Computed values

## (001) orthorhombic Ca₂GeS₄ surface [No. 70], film thickness 11.3 Å
HSE06 results
surface energy: 0.39 J/m²

## (001) cubic RaPo surface [No. 225], film thickness 14.6 Å
PBEsol results
ionization potential: 4.17 eV

## V4Cr5 [I4/mmm], (110) surface, 12.2 Å film
HSE06 results
calculated band gap: 0.00 eV

## trigonal InSiTe₃ [No. 162], nanosheet, 3 ML
PBEsol+D3 results
ionization potential: 5.13 eV

## WTi₂B₂, slab model of the (100) surface, ~9 Å thick, indexed on the ordered crystal's axes, outermost Ti replaced by Zr
r2SCAN results
work function: 3.38 eV

## CsCl-type CoSi, Cu_{Si}, substituted fraction x = 1/16
MACE-MPA-0 (machine-learned potential) results
substitution energy: -0.32 eV

## monoclinic Al₂Ca₃Ge₄ [No. 12]
PBEsol results
volume: 21.7 Å³ per atom

## orthorhombic B₄P₂AsSb [No. 25], neutral V_{B} (next to 2 As and 2 P), 32 atoms/cell
CAM-B3LYP results
calculated gap between filled and empty levels: 0.000 eV

## (100) orthorhombic B₂NP surface [No. 31], film thickness 7.2 Å
HISS results
ionization potential: 6.48 eV

## (100) tetragonal ZnCd₂SeTe₂ surface [No. 119], film thickness 6.6 Å
HSEsol results
electron affinity: 3.62 eV

## monoclinic Ta₂PtSe₆ [No. 12], nanosheet, 1L
r2SCAN+rVV10 results
cleavage energy: 0.36 J/m²

## monoclinic BiGaSr₄ [No. 15]
HSE12 results
calculated band gap: 0.00 eV

## (110) cubic NiAgRb₂F₆ surface [No. 225], film thickness 5.9 Å
HSE06 results
largest spin moment on one atom: 0.918 μB

## tetragonal AuPd₅Sr₈ [No. 82], neutral Au_{Pd} (site 2 of 2), vs. pure elements, 28 atoms/cell
rev-vdW-DF2 results
remark: doubtful: it includes the strain energy of another functional's geometry
formation energy: -0.35 eV

## monoclinic NiFeSe₄ [No. 14]
r2SCAN results
calculated band gap: 0.00 eV

## trigonal Al₂TiSr₃O₉ [No. 164], Sn_{Al}, substituted fraction x = 1/6
r2SCAN results
lattice constant a: 5.465 Å
lattice constant c: 6.699 Å
mean distance from the doped site to its 6 nearest neighbours: 2.013 Å
change in volume per atom: 2.506 %

## Cu2GaAlS2Se2 [C2]
HSE06 results
calculated widest gap near the Fermi level: 2.195 eV
calculated gap between filled and empty levels: 2.195 eV

## (112̄0) rhombohedral ordered In₀.₇₅Ga₀.₂₅P₀.₅Sb₀.₅ surface [No. 160], film thickness 6.5 Å
r2SCAN results
mean distance to the nearest neighbour: 2.571 Å
distance between the film's outermost nuclei: 5.288 Å
shortest distance between two atoms: 2.311 Å

## triclinic YPSe₄ [No. 2], nanosheet, 2 ML
r2SCAN+D3(BJ)-ATM results
cleavage energy: 0.24 J/m²

## monoclinic V₅Ti [No. 12], Sc_{Ti}, substituted fraction x = 1/4
r2SCAN results
lattice constant a: 4.374 Å
lattice constant b: 12.76 Å
lattice constant c: 3.038 Å
mean distance from the doped site to its 14 nearest neighbours: 2.913 Å
change in volume per atom: 1.742 %

## tetragonal MoLu₂O₆ [No. 121], Zr_{Lu}, substituted fraction x = 1/8
WC results
net spin moment of the cell: 1 μB
largest spin moment on one atom: 0.550 μB

## tetragonal AuAgLa₄Li₂O₄Se₄ [No. 121]
MACE-MPA-0 (machine-learned potential) results
formation energy: -2.29 eV per atom

## tetragonal RhRu₄Ti₅ [No. 123]
r2SCAN+rVV10 results
density of states within about 0.2 eV of the Fermi level: 0.387 states/eV per atom

## monoclinic CrPS₃Te [No. 12], nanosheet, 1L
HSE06 results
mean electron effective mass: 0.38 electron masses